First-principles data

Q: What does DFT-r2SCAN give for an In atom (bonded to 5 O; 3.35 Å from the defect) (the higher in shift of 2 such) at an O vacancy holding one H (charge +1; as H on metal; the missing O was bonded to 1 In and 3 Zn; nearest metals Zn at 1.9 Å, Zn at 2.3 Å, In at 2.6 Å, Zn at 2.9 Å and Ga at 3.2 Å) in amorphous InGaZnO4 (cooled at 270 K/ps) (remark: not checked against measurements; a learned potential made the glass; includes a lasting rearrangement of the glass; without the cell's charged background, about 0.2 eV higher per unit of positive charge; with the core hole its sign may differ)?
A: The In 1s binding energy shift in the initial-state approximation, relative to the In mean in the pristine film is -0.09 eV and the ΔEB(In 1s, initial state) with respect to the same site in the defect-free cell is -0.36 eV.